First-principles data

fcc Ru by PBEsol -> near-Fermi-level density of states (DOS, window half-width ≈ 0.2 eV) 1.053 states/eV per atom, mean carrier speed at the Fermi energy 6.968 10⁵ m/s, modulus of rigidity (Hill average) 210.5 GPa, aggregate Young's modulus Y (VRH) 523.4 GPa, elastic stiffness c11 527.1 GPa, elastic stiffness c12 246.2 GPa [expt.: Ru (P63/mmc): shear modulus 172 GPa, Young's modulus 414 GPa (static)]
trigonal Hg2AsCl in P3m1, #156 by LAK -> near-Fermi-level density of states (DOS, window half-width ≈ 0.2 eV) 0.160 states/eV per atom
hexagonal Ni2HfSb in P63/mmc, #194, (11-20)-plane biaxial strain: +3%, cell clamped out of plane by PBE -> near-Fermi-level density of states (DOS, window half-width ≈ 0.2 eV) 0.707 states/eV per atom, ΔE vs. the undeformed cell 25.68 meV/atom, mean in-plane normal stress in the tension-positive convention 8.068 GPa
cubic Fe4TiY in F-43m, #216, keeping the YHfFe4 lattice by PBE (remark: doubtful) -> near-Fermi-level density of states (DOS, window half-width ≈ 0.2 eV) 0.718 states/eV per atom, spin polarization near the Fermi level 9.33 %, largest single-site spin moment (m_max) 1.995 μB
Al2CoCu in P4/mmm, +2.4% uniaxial strain along [110], other dimensions held by PBE -> near-Fermi-level density of states (DOS, window half-width ≈ 0.2 eV) 0.517 states/eV per atom, mean carrier speed at the Fermi energy 4.223 10⁵ m/s
α-Mg, -0.8% isotropic strain within the (11-20) plane by PBEsol -> near-Fermi-level density of states (DOS, window half-width ≈ 0.2 eV) 0.377 states/eV per atom, ΔE vs. the undeformed cell 0.775 meV/atom, mean in-plane normal stress in the tension-positive convention -0.699 GPa
rhombohedral PdPtSi4 in R-3m, #166 by RPBE -> near-Fermi-level density of states (DOS, window half-width ≈ 0.2 eV) 0.457 states/eV per atom
cubic NbO in Pm-3m, #221, (001)-plane biaxial strain: +2%, cell clamped out of plane by PBE -> near-Fermi-level density of states (DOS, window half-width ≈ 0.2 eV) 0.424 states/eV per atom, ΔE vs. the undeformed cell 18.07 meV/atom, mean in-plane normal stress in the tension-positive convention 10.96 GPa